At the PBEsol level, Y₃Ir₇B₂ (No. 12) shows a density of states within about 0.4 eV of the Fermi level of 0.730 states/eV per atom.
According to MS1, Co substituting for Si in Si2GeSn (Fmm2) (1 in 16) (remark: doubtful: it includes the strain energy of another functional's geometry) has a substitution energy of 1.35 eV.
At the PBEsol level, InGa2Al2Sb5 (Cm) shows a mean electron effective mass of 0.03 m_e.
According to PET-OMat-S (machine-learned potential), TaNb4V2N7 (P-6m2) has an elastic constant C44 of 179.5 GPa and a Poisson's ratio (Hill average) of 0.234.
According to LDA, a (101̄0)-oriented Ti₃Pd₃Ge₂Si surface (No. 189) (22.6 Å film) (remark: doubtful: it includes the strain energy of another functional's geometry) has a surface energy of 2.33 J/m2.
According to HSE06, a (001)-oriented RhSbS surface (No. 198) (9.0 Å film) has a theoretical smallest direct gap of 0.842 eV.
According to MACE-MPA-0 (machine-learned potential), the (100) surface of ZrPt7Ge2 (I4/mmm) (6.0 Å film) has a surface energy of 1.68 J/m2.
According to HSE06, a (0001)-oriented RhCu₃Ga₃ surface (No. 176) (8.2 Å film) has a density of states within about 0.2 eV of the Fermi level of 0.244 states/eV per atom.
According to WC, a (110)-oriented TaMo₂ surface (No. 123) (6.7 Å film) (remark: doubtful: it includes the strain energy of another functional's geometry) has a surface energy of 3.30 J/m2.
At the BEEF-vdW level, a (010)-oriented UAg₂Tl₂Se₄ surface (No. 12) (6.3 Å film) shows a net magnetic moment of 0.06 μB/atom.
According to vdW-DF2, Ba substituting for Rb in Rb2VF4 (I4/mmm) (1 in 8) (remark: doubtful: it includes the strain energy of another functional's geometry) has a substitution energy of 0.40 eV.
According to r2SCAN, HfTiZr₈In₂ (No. 12) has a bulk modulus of 98 GPa.
At the PBEsol level, the (010) surface of RhNiCu2 (C2/m) (5.1 Å film) shows a mean distance to the nearest neighbour of 2.432 Å, a distance between the film's outermost nuclei of 3.691 Å and a shortest distance between two atoms of 2.417 Å.
At the LDA level, a (001) film of indium(I) tetraiodoindate(III) (about 11 Å thick, with Br for the outermost I) shows an ionization energy of 6.06 eV.
According to rVV10, a sheet of VSnS₄ (No. 13) (1 layer) has a largest spin moment on one atom of 0.936 μB.
According to HSE06, a (101)-oriented Ru₂CoAl₃ surface (No. 123) (8.4 Å film) (remark: doubtful: the cells may be in different spin or electronic states, so their differences needn't come from the stated change) has a density of states within about 0.2 eV of the Fermi level of 0.229 states/eV per atom.